First-principles data

Q: What does r²SCAN give for Rh at an interstitial site (Rhᵢ) in monoclinic hafnium(IV) oxide (P2₁/c, no. 14) (charge +3, atom: Hf with 7 O at 2.03 to 2.29 Å and 1 Rh at 2.59 Å, 2.6 Å from the defect)?
A: The ground-state partial charge on hafnium from Bader analysis is 2.58 e and the change in Hf Bader charge relative to the perfect crystal is -0.07 e.